## hydroxylated α-cristobalite SiO2(101) (single silanols, 4.9 OH/nm²), band of the Si-O stretch of OH bonded to Hf and Si (one mode per cell) at the reacting site after the step Hf-O-H* + SiH(NMe2)3 → Hf-O-SiH(NMe2)2* + HNMe2 (earlier: HfCl4 binds at O-H and loses Cl as HCl, then H2O replaces the grafted group's Cl with OH, releasing HCl (three times)), 1.6 nm² per periodic cell
DFT-PBEsol results
remark: such values missed their lab check in r2SCAN+rVV10; the product may have lower forms
harmonic wavenumber: 831 cm-1